DFT results

| crystal | space group | functional | remark | hole mass (harmonic mean over directions) [m_e] |
|---|---|---|---|---|
| Na3CdH5 | I4/mcm, #140 | r2SCAN meta-GGA | - | 1.050 |
| Mg2Hg2Se3Te | P3m1, #156 | r2SCAN+rVV10 | - | 0.154 |
| Na2ZnSiSe2S2 | C2, #5 | optPBE-vdW | doubtful | 0.640 |
| NaScH4 | Cmcm, #63 | GAM | doubtful | 1.926 |
| K2In2SiGe3O12 | P1, #1 | HSE06 hybrid DFT | doubtful | 3.930 |
| LaLu3Se4F4 | Imm2, #44 | rev-vdW-DF2 | doubtful | 0.658 |
| MgHgZn2Te4 | I-4 | r2SCAN meta-GGA | - | 0.234 |
| LuSnSbTe4 | R3m, #160 | rVV10 | - | 0.511 |
| ZrHfGeS6 | P3m1, #156 | rVV10 | doubtful: the gap is so narrow that the bands may be inverted | 0.516 |
| Mg2CdZnS4 | R3m | DFT-LDA | - | 0.921 |
| Ag2AsPN4 | I-4 | optB88-vdW | doubtful | 1.468 |
| BeCd4S5 | I-4 | N12 | - | 0.418 |